melt-quenched amorphous InGaZnO₄ (quench rate 3 K/ps), Ga atom (bonded to 4 O; to 5 O without the defect; 3.41 Å from the defect) at interstitial H (charge -1; as H on metal; nearest metals Zn at 1.6 Å, In at 1.8 Å, In at 3.4 Å, In at 3.4 Å and Zn at 3.4 Å); r²SCAN (remark: not checked against measurements; a learned potential made the glass; usually not the lowest form at this charge; includes a lasting rearrangement of the glass; without the cell's charged background, about 0.2 eV higher per unit of positive charge; with the core hole its sign may differ); initial-state Ga 1s binding-energy shift (relative to its element's mean in the defect-free film): -0.34 eV; initial-state Ga 1s binding-energy shift (relative to the same atom without the defect): -0.22 eV